Computed values

Crystal; Symmetry; Case; Theory; Remark; Result
glassy Hf2Si2O5N2; -; reaction Hf-O + HF → Hf-F + H-O of one molecule with one Hf-O bond, bond with min. ETS among those tested; rev-vdW-DF2 on r2SCAN+rVV10 geometries; "barely checked against measurements; a learned potential made the glass; probably about 0.2 eV too low, to judge by coupled cluster on molecules; the search is unsure in glasses with a metal; the molecule may have easier ways to react; the attacked bond doesn't fully break"; activation energy relative to the molecule's lowest-energy state next to the bond 0.15 eV
Al-rich APB on (1 0 0) with R = 1/2[1 -1 1] in CsCl-type OsAl; -; -; DFT-r2SCAN; -; "excess volume per area (against the perfect crystal with as many atoms) -0.16 Å; minimum Al-Al distance 2.66 Å; min. Al-Os interatomic distance, d_min 2.50 Å; minimum Os-Os distance 2.99 Å"
Ru(dmpd)2 adsorbed on Ru(10-11); -; dmpd: 2,4-dimethylpentadienyl; r2SCAN+rVV10//rev-vdW-DF2; the same calculation in rev-vdW-DF2 missed its lab check; "energy of adsorption (negative = exothermic) -1.71 eV; formation energy referenced to solid Ru and gas-phase CH4 and H2 13.91 eV"
a free-standing (-111) film of 5 cation layers cut from monoclinic (P21/c) HfO2; -; in-plane lattice relaxed, with areas as cut, bare; r2SCAN+rVV10; not checked against measurements; "γ_surf (mean of both faces) 1.47 J m-2; energy difference E − Em (m: bulk monoclinic P21/c phase) 400.5 meV per cation; magnitude of the vacuum potential step across the slab 0.00 eV"
Si (silicon); -; Y_i center, most favourable atomic arrangement for each defect charge; DFT-HSE06; the spin is unsure; "V_rel (q = 0) 20.1 Å^3; formation energy sensitivity to equibiaxial tensile strain in the (001) plane for the defect with charge 0, ∂E_form/∂ε -155 meV/%; formation energy change per unit tensile strain under [110] uniaxial stress, defect charge 0 -72 meV/%"
surface reaction cyclo[BBB](ads) → BBB(ads) on Mo(321); -; -; harmonic transition-state theory on rev-vdW-DF2; this method missed its lab check on barriers; "log10 k_fwd (s⁻¹) at 200 °C 11.5; log10 k_fwd (s⁻¹) at 300 °C 11.8; log10 k_fwd (s⁻¹) at 400 °C 12.0; log10 kr (s⁻¹) for the reverse reaction at 300 °C 9.3"
amorphous ternary oxide containing gallium and zinc in a mole ratio of 1 to 5; -; "O atom (bonded to 3 Zn; 1.80 Å from the defect) at interstitial H (charge -1; as a hydroxyl; nearest metals Zn at 2.4 Å, Zn at 2.4 Å, Zn at 2.6 Å, Zn at 2.6 Å and Zn at 3.3 Å)"; DFT-r2SCAN; "such values missed their lab check; a learned potential made the glass; it may ionize in a larger cell; metals trap two of the electrons, and in HSE06 such forms are almost never as stable as charge +1; includes a lasting rearrangement of the glass"; "C_Q (e²qQ/h) of ¹⁷O 4.39 MHz; electric field gradient asymmetry parameter 0.18"
zinc-blende SiGe; F-43m; vacancy of Si next to interstitial H, an ordered alloy, charge -1, spin 1, about C3v symmetry, nucleus: Ge with 4 Si at 2.40 Å, 4.06 Å from the atom with the most spin, mean of 3 alike; r2SCAN on HSE06 geometries; the isotropic part lacks core polarization; "⁷³Ge Fermi contact hyperfine interaction -4.05 MHz; uniaxial part (A∥ − A_iso)/2 of the Ge-73 hyperfine tensor -0.77 MHz"
non-crystalline InGaZnO4; -; "O atom (bonded to 1 In and 3 Ga; to 1 In and 2 Ga without the defect; 2.76 Å from the defect) at an O vacancy (charge 0; the missing O was bonded to 2 Ga and 1 Zn; nearest metals Ga at 1.1 Å, Zn at 2.1 Å, Ga at 2.8 Å, Ga at 3.0 Å and Ga at 3.2 Å)"; DFT-r2SCAN; "not checked against measurements; a learned potential made the glass; with the core hole its sign may differ"; "O 1s binding energy shift in the initial-state approximation, relative to the O mean in the pristine film 0.49 eV; defect-induced initial-state shift in the O 1s binding energy of the same atom 0.40 eV"
CoSi2(111) (bare, Si-Co-Si termination); -; "surface Si atom (bonded to 3 Co and 2 Si, and to C and Mg of the adsorbate; level with the adsorbate-free surface's top heavy atom) beside intact adsorbed MgCp2, 0.91 nm⁻² coverage"; r2SCAN ΔSCF on r2SCAN+rVV10 geometries; "its lab check passed, but had no case like this; partly dissociated, with a bond stretched by over 18%"; "BE(Si 2p3/2) relative to the Fermi edge with single-line experimental calibration 99.26 eV; Si 2p3/2 core-level shift with respect to the substrate line -0.13 eV; ΔBE_initial(Si 2p3/2) vs. substrate peak -0.06 eV; Si 2p3/2 final-state shift vs. the substrate line -0.07 eV"
the gas-phase reaction Si(OMe)3(O2CH) → Si(OMe)3 + O2CH; -; -; a collision-limit estimate on ωB97M-V//PBE0-D3(BJ); not checked against measurements; "log10 of the upper limit to the high-pressure-limit rate constant (s⁻¹) at 200 °C -40.8; log10 of the upper limit to the high-pressure-limit rate constant (s⁻¹) at 300 °C -30.3; log10 of the upper limit to the high-pressure-limit rate constant (s⁻¹) at 400 °C -23.0"
bare (100) face of MgO; -; "C atom (bonded to 3 H and In; one of 3 alike) of intact adsorbed InMe3, 0.71 nm⁻² coverage"; r2SCAN ΔSCF on r2SCAN+rVV10 geometries; not checked against measurements; "C 1s BE shift relative to C coordinated to 3 H and one In in trimethylindium (TMI) vapor -1.35 eV; initial-state part of the C 1s shift (relative to C bonded to 3 H and In in gaseous InMe3) -0.38 eV; final-state (screening) part of the C 1s shift (relative to C bonded to 3 H and In in gaseous InMe3) -0.97 eV"
(11-20)-cut slab of B4 (wurtzite, P63mc) GaN with 8 cationic layers and vacuum on both sides; -; uncovered surfaces; r2SCAN+rVV10; not checked against measurements; "average Bader charge on the cations of cation plane 1, counting inwards from the surface (mean of the two sides) 1.52 e; average Bader charge on the cations of cation plane 2, counting inwards from the surface (mean of the two sides) 1.62 e; average Bader charge on the cations of cation plane 3, counting inwards from the surface (mean of the two sides) 1.61 e; average Bader charge on the cations of cation plane 4, counting inwards from the surface (mean of the two sides) 1.62 e"
rearranged form of amorphous SiO2 with F; -; one impact of a neutral 15 eV Ar atom, incident along the normal, aimed at a point 0.1 Å from the middle of the widest gap between the top atoms, on a line that passes 1.84 Å from F 0.5 Å below the top and 1.56 Å from O 1.2 Å below the top, slab at 0 K, at the moment of the greatest force on the projectile; r2SCAN molecular dynamics; "the total energy wasn't well conserved; one trajectory, not a mean; a learned potential made the glass"; projectile kinetic energy 3.26 eV
bare (100) face of TiN; -; "reaction [C2HN3]H* + RuO4 → [C2HN3]ORuO2(OH)* at a full inhibitor layer of 1,2,4-triazole (bound by triazole → C2H2N3* + ½ H2; 5.6 per nm²), surface cell area 1.78 nm², p = 10 Pa"; transition-state theory on rev-vdW-DF2//r2SCAN+rVV10; "not checked against measurements; with estimated vibrations"; "lg(r_net / s⁻¹) per site, competing pathways excluded, T = 150 °C -14.4; lg(r_net / s⁻¹) per site, competing pathways excluded, T = 250 °C -11.6; lg(r_net / s⁻¹) per site, competing pathways excluded, T = 350 °C -9.7"
4H-silicon carbide; -; N_i–N_i center, 4H polytype, charge -1, spin 1/2, about C1 symmetry, nucleus: C with 4 Si at 1.83 to 1.96 Å, 2.3 Å from the atom with the most spin; DD-PBE0 on HSE06 geometries; this charge is never the stable one; "¹³C Fermi contact term a 74.4 MHz; axial component b of the carbon-13 hyperfine tensor (A∥ = a + 2b) 11.3 MHz; net unpaired spin inside the atomic Voronoi polyhedron 0.116 electrons"